Compound	Symmetry	Theory	Energy above hull [meV/atom]	Cohesive energy [eV/atom]	Density [g/cm³]
C11H9F3RuS	P-1	r2SCAN+rVV10	289	4.97	2.08